DFT results

1. SnIn4Ag3Ba2 [#115]: r2SCAN ρλ along the worst axis 36.1 ×10⁻¹⁶ Ω m²
2. La5Si2Bi [#140]: r2SCAN ρλ along the worst axis 39.8 ×10⁻¹⁶ Ω m², spin polarization P of the electric current 22 %
3. Mo4Nb2Ti5 [#2]: r2SCAN ρλ along the worst axis 12.4 ×10⁻¹⁶ Ω m²
4. In4ScSrO8 [#160]: r2SCAN ρλ along the worst axis 47.7 ×10⁻¹⁶ Ω m²
5. Ga7AuCa2 [#115]: r2SCAN ρλ along the worst axis 59.5 ×10⁻¹⁶ Ω m²
6. CrRh4Pt4 [I4/mmm]: r2SCAN ρλ along the worst axis 6.65 ×10⁻¹⁶ Ω m², spin polarization P of the electric current 5 %
7. BaRuSi [P4/nmm]: r2SCAN ρλ along the worst axis 67.7 ×10⁻¹⁶ Ω m²
8. Ni4Ca4Ge3 [#63]: r2SCAN ρλ along the worst axis 184 ×10⁻¹⁶ Ω m²
9. AgCu8Mg3 [#156]: r2SCAN ρλ along the worst axis 10.9 ×10⁻¹⁶ Ω m²
10. La6CoIrIn2 [I4/mmm]: r2SCAN ρλ along the worst axis 24.2 ×10⁻¹⁶ Ω m²
11. CaPd2Ga2 [I4/mmm]: r2SCAN ρλ along the worst axis 14.7 ×10⁻¹⁶ Ω m²
12. CuYSi [#109]: r2SCAN ρλ along the worst axis 15.8 ×10⁻¹⁶ Ω m²
13. PdY3O [#63]: r2SCAN ρλ along the worst axis 49.9 ×10⁻¹⁶ Ω m²
14. Sn9In2Ba3 [#71]: r2SCAN ρλ along the worst axis 43.8 ×10⁻¹⁶ Ω m²
15. Ba2CaPt4Sb3 [P-4m2]: r²SCAN+rVV10 ρλ along the worst axis 46.9 ×10⁻¹⁶ Ω m²
16. MnCoSi2 [P4/mmm]: r2SCAN ρλ along the worst axis 23.7 ×10⁻¹⁶ Ω m², spin polarization P of the electric current 28 %